zinc-blende Si₀.₅Ge₀.₅, Si vacancy, an ordered alloy, charge +1, spin 1/2, about C3v symmetry, nucleus: Ge with 3 Si at 2.40 to 2.42 Å, 3.78 Å from the atom with the most spin, mean of 3 alike; DD-PBE0 on HSE06 geometries (remark: sensitive to the k-mesh); site spin magnetisation (Voronoi-cell integration) 0.043 electrons
amorphous AlOF, reaction Al(NH3)* + NH3(g) → Al(NH3)2* at a top Al atom (originally bonded to 4 F and 2 O), in a rebuilt form of the surface, 1.39 nm² cell; HSE06-D3(BJ)//r²SCAN+rVV10 (remark: not checked against measurements; a state may be metastable; one site of one small amorphous model); ligand uptake energy (negative = exothermic) -0.30 eV
magnesia (MgO) (Fm3̄m), recoiling O atom, individual trajectory, 184-atom cell, T = 0 K, struck atom bound to 6 Mg atoms and given 74 eV of kinetic energy, directed about 3° from [211] and 33° from the direction of a bonding partner, Mg atom 1.8 Å forward along the recoil axis at a lateral offset of 1.1 Å; r²SCAN molecular dynamics (remark: the pseudopotentials are a few % off in the closest collision); ΔE_pot at 2.64 fs (relative to the pristine crystal) 5.09 eV; ΔE_pot at 3.79 fs (relative to the pristine crystal) 11.74 eV; ΔE_pot at 5.81 fs (relative to the pristine crystal) 19.37 eV; ΔE_pot at 8.47 fs (relative to the pristine crystal) 15.43 eV; ΔE_pot at 12.22 fs (relative to the pristine crystal) 34.56 eV; ΔE_pot at 18.35 fs (relative to the pristine crystal) 25.79 eV
the reaction 1/2 [RhCl(PF3)2]2(g) + 1/4 N2H4(g) → Rh(s) + 2 PF3(g) + 1/4 N2(g) + HCl(g); CCSD(T) with measured sublimation enthalpies; enthalpy of reaction at 298 K 0.68 eV
amorphous SiO₂ surface bearing 4.1 OH groups per nm², reaction O-H* + MoOCl4 → O-MoOCl3* + HCl at a full inhibitor layer of bis(dimethylamino)dimethylsilane (bound by SiMe2(NMe2)2 + H* → SiC4H12N* + C2H7N; 2.1 per nm²), 1.45 nm² of surface per supercell; optB88-vdW//r²SCAN+rVV10 (remark: not checked against measurements; one patch of a glass that a learned potential made; the adsorbed precursor is ionized, so this holds only at about one per cell; the slab has a lower form); activation energy from the adsorbed state 1.38 eV
CuAu-ordered Ga₀.₅Al₀.₅As, Ir atom occupying an Al lattice site, ordered alloy; r2SCAN meta-GGA; iridium Bader net charge at a total defect charge of +2 -0.21 e; iridium Bader net charge at a total defect charge of +1 -0.22 e; iridium Bader net charge at a total defect charge of -2 -0.38 e
initially bare amorphous InGaZnO₄ slab with 6.0 O/nm² removed and 2 Cl added in place of each, reaction O(surface) + Cl2(g) → 2 Cl(surface) + 1/2 O2(g), periodic surface cell, 1.16 nm² in area; HSE06//r²SCAN+rVV10 (remark: not checked against measurements; a rebuilt layer, which a real surface needn't reach; one patch of a glass that a learned potential made); integral reaction energy at this coverage, averaged from zero coverage -1.20 eV
first transition state in the aqueous oxidation of the Si-Ge bond of SiH(SiH3)2-GeH3 (a cluster model of SiGe) by HO2⁻, 3 further explicit waters, etchant at 1 mol/L, multistep oxidation; at this point: Si-O forms; ωB97M-V/SMD//B3LYP-D4; WBI of the Si–Ge bond to the leaving group 0.97; q_IAO(central Si) 0.16 e; intrinsic atomic orbital (IAO) charge of the departing germanium 0.24 e; WBI of the forming Si–O bond 0.17
w-AlN with 16.7% Sc on the cation sublattice, ordered as complete columns parallel to c, Al₄₀Sc₈N₄₈ periodic cell, no epitaxial constraint, relaxed lattice; r²SCAN+rVV10 (remark: this method missed its lab check); ordinary component of the high-frequency dielectric tensor, E ⊥ c 4.61; extraordinary component of the high-frequency dielectric tensor, E ∥ c 4.79
rock-salt TiN (Fm-3m), Li on Ti's site; DFT (PBEsol) (remark: not checked against measurements); one third of the trace of the isotropic elastic dipole tensor, Tr(P)/3 (positive if the defect expands the lattice) -3.7 eV
a free-standing (110) film of 4 cation layers cut from rutile (P42/mnm) SnO2, 2×1 cell, with 2 × (O replaced by 2 F) on each face per 43 Å² cell; r²SCAN+rVV10 (remark: not checked against measurements); surface excess stress parallel to the cell edge of length 6.40 Å (positive values indicate tension) -0.77 N/m; surface stress τ transverse to the 6.40 Å unit-cell edge (τ > 0 tensile) 1.85 N/m; absolute off-diagonal component of the surface stress tensor, with one axis along the 6.40 Å cell edge 0.00 N/m
an O vacancy in amorphous In-Ga-Zn oxide (In:Ga:Zn = 5:1:3), mean over samples; DD-PBE0 + transition-state theory with r²SCAN prefactors (remark: a learned potential made the glass; not checked against measurements); log10 D_eff [cm²/s] (T = 100 °C, E_F = CBM, trapping at q = 0) -20.3; log10 D_eff [cm²/s] (T = 200 °C, E_F = CBM, trapping at q = 0) -16.3; log10 D_eff [cm²/s] (T = 300 °C, E_F = CBM, trapping at q = 0) -13.7; log10 D_eff [cm²/s] (T = 400 °C, E_F = CBM, trapping at q = 0) -11.9
wurtzite zinc(II) oxide, Zn vacancy adjacent to a Si atom occupying a Zn lattice site, charge +2, spin 1, about Cs symmetry, nucleus: O with 4 Zn at 1.95 to 1.98 Å, 3.03 Å from the atom with the most spin, mean of 2 alike; HSE06 hybrid DFT; integrated p spin density inside the atomic PAW sphere 0.028 electrons
amorphous In-Ga-Zn oxide (In:Ga:Zn = 5:1:6), O atom (bonded to 1 In and 3 Zn; 2.84 Å from the defect) at interstitial H (charge -1; as a hydroxyl; nearest metals Zn at 2.3 Å, Zn at 2.3 Å, Zn at 2.5 Å, In at 2.6 Å and Ga at 2.7 Å); HSE06 on r²SCAN geometries (remark: such values missed their lab check; a learned potential made the glass; it may ionize in a larger cell; metals trap two of the electrons, and in HSE06 such forms are almost never as stable as charge +1; includes a lasting rearrangement of the glass; the sign means little, as η is near 1); ¹⁷O QCC (C_Q) -2.06 MHz
bare Ir(111) surface, surface Ir atom (bonded to 9 Ir, and to Cl of the adsorbate; level with the adsorbate-free surface's top heavy atom; one of 4 alike) beside the adsorbed product of the step BCl3 → BCl2* + Cl*, areal coverage of 0.98 per square nanometer; RPBE ΔSCF on r²SCAN+rVV10 geometries (remark: its lab check passed, but had no case like this; the product may have lower forms); binding energy of the Ir 4f7/2 photoemission line (zero at the Fermi level, calibrated using one measured line) 60.49 eV; Ir 4f7/2 relative binding energy (substrate line set to zero) -0.32 eV
bilayer α-In₂Se₃ with oppositely polarized layers (tetrahedral sides outward) in AbBcA BaCcB registry, stacking order: bottom → top, anions: uppercase, doping: symmetric dual gate, carrier temperature: 300 K, geometry: fixed, step: top vacuum − bottom vacuum, each extrapolated to midway between the outermost atoms; DFT-LDA (remark: the same calculation in r2SCAN+rVV10 missed its lab check); out-of-plane potential step at electron sheet concentration n_s = 3×10¹³ cm⁻² 27.4 mV
the reactant complex of the gas-phase protolysis Ir(acac)(CO)2 + CH3OH → Ir(CH3O)(CO)2 + Hacac, singlet; Hacac: acetylacetone (enol), acac: acetylacetonate; PW6B95-D3(BJ)//ωB97X-D3(BJ) (remark: not checked against measurements); H(298 K) − ΣH(free reactants, 298 K) 26.6 kJ mol⁻¹
the aqueous cleavage of the Si-O bond of Si(OH)2-O in the ring Si(OH)2O(Si(OH)2O)3 (a cluster model of SiO2) by HF2⁻, 3 further explicit waters, etchant at 1 mol/L, associative path; r²SCAN-D4/SMD//B3LYP-D4 (remark: this method missed its lab check; the change with temperature is unreliable); common logarithm of the transition-state theory (TST) rate per bond per second in 1 molar etchant at 80 °C 5.7
the reaction CHCCC* → CHC* + C2* on Ru(0001); RPBE//rev-vdW-DF2; activation energy from the adsorbed reactant 1.29 eV
gaseous CrO, name: chromium monoxide; binary-encounter-Bethe (BEB) theory on Hartree-Fock orbitals with an ωB97M-V threshold (remark: not checked against measurements; Hartree-Fock's electronic state may differ from DFT's); Maxwellian EII rate coefficient at kT_e = 2 eV 3.3e-16 m³/s; Maxwellian EII rate coefficient at kT_e = 3 eV 1.8e-15 m³/s; Maxwellian EII rate coefficient at kT_e = 5 eV 8.8e-15 m³/s; Maxwellian EII rate coefficient at kT_e = 10 eV 3.7e-14 m³/s
bare W(110), MoCl5 adsorbed on a full inhibitor layer of iodoethane (bound by EtI → C2H4* + I* + ½ H2; 2.7 per nm²), less one molecule per cell,, 1.48 nm² cell; rev-vdW-DF2//r²SCAN+rVV10 (remark: not checked against measurements; the inhibitors move aside, over an unknown barrier; the reference layer relaxed to a lower form); energy of molecular adsorption, with negative values meaning bound -5.39 eV
4H-silicon carbide, Co atom occupying a Si lattice site, 4H polytype, charge -2, spin 3/2, on the hexagonal site of Si, about C3v symmetry, nucleus: Si with 4 C at 1.83 to 1.90 Å, 3.07 Å from the atom with the most spin, mean of 3 alike; HSE06 hybrid DFT; site spin magnetisation (Voronoi-cell integration) 0.014 electrons; PAW-sphere s spin population of the atom 0.001 electrons; integrated p spin density inside the atomic PAW sphere 0.001 electrons; d-projected spin magnetization within the atom's PAW sphere 0.004 electrons
(0001) face of GaN with three quarters of its outermost gallium atoms bound to OH and the remainder to H₂O, surface Ga atom (bonded to O and 3 N; 1.8 Å below the surface's top heavy atom; one of 12 alike); PBEsol ΔSCF on r²SCAN+rVV10 geometries (remark: its lab check passed, but had no case like this; the slab has an unscreened polarization field; the surface is metastable, as it has a lower form; its calibration, in a metal, may not carry over); Ga 2p3/2 core ionization energy (vacuum-level reference, calibrated using one measured peak) 1121.97 eV
Hf₀.₅Zr₀.₅O₂ (polar orthorhombic Pca2₁) doped with Gd on 6.25% of the cation sublattice and charge-balanced by vacancies on 1.56% of O sites, +2% biaxially strained (111) film, disorder represented by a single Hf₁₅Zr₁₅Gd₂O₆₃ SQS, concerted polarization flip via Pbcm as the oxygens pass between cations from one side of their plane to the other; HSE06 on r²SCAN+rVV10 geometries (remark: not checked against measurements); polarization reversal barrier 182.3 meV per formula unit